First-principles data

Within MACE-MPA-0 (machine-learned potential), MoZrN2 (space group P63/mmc) is found to have an elastic constant C44 of 116.8 GPa, a Poisson's ratio (Hill average) of 0.324, a longitudinal speed of sound in a polycrystal of 7.940 km/s, a transverse speed of sound in a polycrystal of 4.056 km/s and an elastic Debye temperature of 605.7 K.

Within PET-OMAD-S (machine-learned potential), HfMoN2 (space group P-6m2) is found to have an elastic constant C44 of 56.98 GPa, a Poisson's ratio (Hill average) of 0.364, a longitudinal speed of sound in a polycrystal of 5.746 km/s, a transverse speed of sound in a polycrystal of 2.653 km/s and an elastic Debye temperature of 385.0 K.

Within PET-MAD-S 1.6 (machine-learned potential), SiGe (space group P6$_{3}$mc, no. 186) (started as P63mc) is found to have an elastic constant C44 of 41.69 GPa.

Cu2AgAl2 (space group R-3m) was studied in EAM (force field), where its elastic constant C44 equals 27.32 GPa, its Poisson's ratio (Hill average) equals 0.370, its longitudinal speed of sound in a polycrystal equals 4.822 km/s, its transverse speed of sound in a polycrystal equals 2.187 km/s and its elastic Debye temperature equals 297.8 K.